At the r²SCAN level, a substitutional F impurity at the O site in Sr₂ZrMnO₆ in No. 225 (substituted fraction x = 1/24) (remark: not the ground state) shows a calculated max. energy gap near E_F of 1.275 eV and a calculated energy of the lowest unoccupied state relative to the highest occupied state of 0.000 eV.
At the GGA-PBEsol level, the (001) surface of V4Rh in C2/m (15.7 Å film) shows a surface energy per unit area of 3.14 J/m².
At the r²SCAN level, Sn₂Ge₃ in No. 5 shows a DOS within ~0.4 eV of E_F of 0.033 states/eV per atom.
At the GGA-PBEsol level, Sc₃AsTe₃ in No. 11 shows a DOS within ~0.4 eV of E_F of 0.256 states/eV per atom, a shear modulus (VRH average) of 30.28 GPa, an isotropic Young's modulus in the Voigt–Reuss–Hill (VRH) scheme of 75.47 GPa, a polycrystalline Poisson's ratio ν (Hill average) of 0.246, an aggregate compressional wave velocity V_P of 4.040 km s⁻¹ and a polycrystalline transverse sound velocity of 2.345 km s⁻¹.
At the r²SCAN level, NiAgAl₃ in No. 160 shows a DOS within ~0.2 eV of E_F of 0.437 states/eV per atom.
At the r²SCAN+rVV10 level, a neutral Co-site vacancy (next to 6 Co and 8 Ga) in RhCo₄Ga₅ in No. 123 (40 atoms per supercell) (remark: doubtful) shows a total magnetic moment per cell of 7.178 Bohr magnetons.
At the GAM level, InGa₃B₂As₆ in No. 6 shows a DOS within ~0.4 eV of E_F of 0.053 states/eV per atom.
At the MACE-MPA-0 (machine-learned potential) level, SrLa₂P in No. 160 (remark: without LO-TO splitting) shows a highest Γ-point phonon frequency of 254 cm^-1.
According to HSE12s+SOC, purple plague (AuAl2) in Fm-3m has a DOS within ~0.4 eV of E_F of 0.236 states/eV per atom.
At the HSE level, a substitutional Lu impurity at the vanadium site in gurimite (barium orthovanadate) (substituted fraction x = 1/4) shows a substitution energy E_sub of 5.32 eV.
At the r²SCAN+rVV10 level, LaNiAu₂ in No. 63 shows a calculated energy band gap of 0.00 eV.
At the GGA-PBEsol level, a β-polonium(101̄1) slab (13.1 Å slab) shows a work function φ of 4.50 eV.
According to SOGGA, Ga substituting for Pb (site 3 of 4) in Pb4Sn3S7 in C2 (1 in 8) has a calculated energy of the lowest unoccupied state relative to the highest occupied state of 0.000 eV.
At the DD-RSH-CAM level, K₃Ag₃Sb₂ in No. 166 shows a calculated max. energy gap near E_F of 1.962 eV and a calculated energy of the lowest unoccupied state relative to the highest occupied state of 1.962 eV.
According to HSE, the (010) surface of LaScNiS3 in P21/m (3.7 Å film) has a valence band maximum below the vacuum level of 4.57 eV.
At the GGA-PBEsol level, a neutral Sn vacancy (next to 6 Te) in Sn2AsTe in P-3m1 (36-atom cell) shows a DOS within ~0.4 eV of E_F of 0.449 states/eV per atom.
At the SevenNet-l3i5 (machine-learned potential) level, a neutral N-site vacancy (site 1 of 4) in Zr₃Nb₂CN₄ in No. 8 (30-atom supercell, referenced to the pure elements) shows a formation energy of 2.01 eV.
According to GGA-PBEsol, a RbLiRhF₆(112̄0) slab in No. 149 (5.3 Å slab) has a surface energy per unit area of 0.69 J/m².
According to optPBE-vdW, YNiGe₂ in No. 63 (remark: doubtful: it includes the strain energy of another functional's geometry) has a ΔH_f of -0.68 eV/atom.
According to OFR2, TiMo3S8 in Pmm2 has a DOS within ~0.4 eV of E_F of 0.297 states/eV per atom.
At the PET-MAD-S 1.6 (machine-learned potential) level, an Ir₃Pt(110) slab in No. 123 (9.6 Å slab) shows a surface energy per unit area of 2.71 J/m².
At the r²SCAN level, a Ca₆PdAu₅(010) slab in No. 65 (15.1 Å slab) shows a surface energy per unit area of 0.71 J/m².
According to r²SCAN, a substitutional Cl impurity at the F site (site 1 of 3) in CuZnF₅ in No. 15 (substituted fraction x = 1/20) (remark: not the ground state) has a total magnetic moment per cell of 7.996 Bohr magnetons and a highest spin moment of any atom of 1.224 Bohr magnetons.
According to DFT-LDA, a MgHg₂Se₃(100) slab in No. 44 (8.6 Å slab) has a valence band maximum below the vacuum level of 5.74 eV.